At the Boltzmann transport with scattering in proportion to the density of states (r2SCAN's bands fitted to HSE06's, with spin-orbit coupling) level, orthorhombic La2BiO2 (space group Ibam, #72) (temperature: 300, bands: hse06) shows a thermoelectric power of the undoped compound at 300 K, with relaxation time inversely proportional to the density of states of -43 μV/K. At the Boltzmann transport with scattering in proportion to the density of states (r2SCAN's bands fitted to HSE06's, with spin-orbit coupling) level, orthorhombic Hf3S4 (space group Pnnm, #58) shows a thermoelectric power of the undoped compound at 300 K, with relaxation time inversely proportional to the density of states of 4 μV/K, a Seebeck coefficient α with DOS-proportional scattering at an n-type carrier density of 10²⁰ cm⁻³ and 300 K of 6 μV/K and a thermoelectric power for 10²⁰ holes/cm³ at 300 K in the DOS scattering model of 2 μV/K. At the Boltzmann transport with scattering in proportion to the density of states (r2SCAN's bands fitted to HSE06's, with spin-orbit coupling) level, HfTeS (space group C2/m) (temperature: 300, bands: hse06) shows a thermoelectric power of the undoped compound at 300 K, with relaxation time inversely proportional to the density of states of 78 μV/K. At the Boltzmann transport with scattering in proportion to the density of states (r2SCAN's bands fitted to HSE06's, with spin-orbit coupling) level, tetragonal AgCuHgGeTe4 (space group I-4, #82) (temperature: 300, bands: hse06) shows a thermoelectric power of the undoped compound at 300 K, with relaxation time inversely proportional to the density of states of -105 μV/K. At the Boltzmann transport with scattering in proportion to the density of states (r2SCAN's bands fitted to HSE06's, with spin-orbit coupling) level, trigonal AlSi6As (space group P3m1, #156) shows a thermoelectric power of the undoped compound at 300 K, with relaxation time inversely proportional to the density of states of -146 μV/K, a Seebeck coefficient α with DOS-proportional scattering at an n-type carrier density of 10²⁰ cm⁻³ and 300 K of -122 μV/K and a thermoelectric power for 10²⁰ holes/cm³ at 300 K in the DOS scattering model of 88 μV/K.